Crystal  Space group  System  Method  V/N [Å³ per atom]
Ge₉Si₅  R3m, #160  -0.8% (0001) biaxial strain  Tersoff (force field)  21.4
Ge₂Sb₂Se₂Te₃  Cm, #8  +1.2% (001) biaxial strain  MACE-MPA-0 (machine-learned potential)  30.8
NbPtS₄  P-3m1, #164  -  PBE+D3(BJ)  18.4
PtAg3  Pm-3m  -  PBE  17.1